Simulation summary

## Ag1 Au2 In2 Sn1 in #115, neutral In-on-Ag antisite defect, 24-atom cell, from the pure elements
TM results
remark: doubtful: it includes the strain energy of another functional's geometry
energy of formation: -0.93 eV

## Ag3 Au12 Pd1 in #123, neutral Ag vacancy defect (site 1 of 2), 32-atom cell, from the pure elements
PET-OMat-S (machine-learned potential) results
energy of formation: 0.55 eV

## Y2RhSi2 in C2/m, neutral Y-on-Rh antisite, 30-atom cell, from the pure elements
r²SCAN results
energy of formation: 3.01 eV

## Ba2LaRuO6 in P-1, neutral O vacancy (site 3 of 3), 30-atom cell, from the pure elements
vdW-DF results
remark: not the ground state; doubtful: it includes the strain energy of another functional's geometry
energy of formation: 4.12 eV

## MgZn2WO6 in R3, neutral Mg vacancy, 40-atom cell, from the pure elements
HSE06 results
remark: doubtful: it includes the strain energy of another functional's geometry
energy of formation: 9.60 eV

## BaLa4FeCu4O13 in P4/m, neutral O vacancy (next to 2 Fe), 46-atom cell, from the pure elements
GGA-PBEsol results
energy of formation: 2.87 eV

## In2Ga2S3Te in P3m1, neutral Ga-on-Te antisite, 32-atom cell, from the pure elements
LDA results
remark: doubtful: it includes the strain energy of another functional's geometry
energy of formation: 1.97 eV

## Hf3 Se5 Sn2 Te5 in #1, neutral Se vacancy defect (site 2 of 5), 30-atom cell, from the pure elements
rVV10 results
energy of formation: -0.09 eV

## Au1 Cu5 Ga2 in #139, neutral Au-on-Ga antisite defect, 32-atom cell, from the pure elements
r2SCAN+SOC results
remark: doubtful: it includes the strain energy of another functional's geometry
energy of formation: 0.19 eV

## In3Ga3SeTe5 in Cm, neutral Ga-on-In antisite (site 1 of 3), 36-atom cell, from the pure elements
PET-MAD-S 1.6+D3(BJ) (machine-learned potential) results
energy of formation: 0.06 eV

## F1 H4 Mn1 O5 P1 in #2, neutral H vacancy defect (site 4 of 4), 24-atom cell, from the pure elements
HSE06 results
remark: doubtful: it includes the strain energy of another functional's geometry
energy of formation: 1.86 eV

## Co3 Ru3 Ta2 in #99, neutral Co vacancy defect (next to 6 Co, 2 Ru and 4 Ta), 32-atom cell, from the pure elements
GGA-PBEsol results
energy of formation: 2.32 eV

## AuInTe2, neutral Au vacancy in a sheet, 32-atom cell, from the pure elements
vdW-DF-C09 results
remark: doubtful: it includes the strain energy of another functional's geometry
energy of formation: 0.12 eV

## Ca4 S1 Sb2 in #122, neutral interstitial H, 28-atom cell, from the pure elements
GGA-PBEsol results
energy of formation: 0.33 eV

## Ge2 Pd1 Y3 Zn3 in #157, neutral Zn-on-Ge antisite defect, 54-atom cell, from the pure elements
r²SCAN results
energy of formation: 1.37 eV

## Ca1 Cu1 Mg1 in #157, neutral interstitial Ca, 27-atom cell, from the pure elements
PET-OMat-S (machine-learned potential) results
remark: doubtful: a label or description may not fit the structure that was computed
energy of formation: 2.37 eV

## ordered GaAs₀.₆Sb₀.₄ in #8, neutral Sb vacancy defect, 30-atom cell, from the pure elements
HSE06 results
remark: doubtful: it includes the strain energy of another functional's geometry
energy of formation: 3.13 eV

## As2 Te1 in #164, neutral Te vacancy defect (6-fold site), 63-atom cell, Te-rich
MS-B86bl results
remark: doubtful: it includes the strain energy of another functional's geometry
energy of formation: 1.51 eV

## TaPd9Zn2 in P4/mmm, neutral Pd-on-Ta antisite, 48-atom cell, from the pure elements
r²SCAN results
energy of formation: 2.34 eV

## Ge6 Ta3 V7 in #189, neutral vanadium vacancy defect (8-fold site), 32-atom cell, from the pure elements
rMS-RPBEl results
remark: doubtful: it includes the strain energy of another functional's geometry
energy of formation: 1.97 eV

## Ga2 Mg1 Pd4 Sc1 in #166, neutral Sc-on-Pd antisite defect (next to 4 Ga, 3 Mg and 1 Sc), 32-atom cell, from the pure elements
HSE06 results
remark: doubtful: it includes the strain energy of another functional's geometry
energy of formation: 1.33 eV

## Cd1 Pb2 Se4 Sn1 in #10, neutral Sn-on-Cd antisite defect, 32-atom cell, from the pure elements
MS1 results
remark: doubtful: it includes the strain energy of another functional's geometry
energy of formation: 0.14 eV

## P2 Se6 Tl1 Y1 in #4, neutral Se vacancy defect (site 2 of 6), 40-atom cell, from the pure elements
PET-OMAD-S (machine-learned potential) results
energy of formation: 0.72 eV

## Cu4 La3 P4 in #71, neutral La vacancy defect (14-fold site), 33-atom cell, from the pure elements
GGA-PBEsol results
energy of formation: 3.42 eV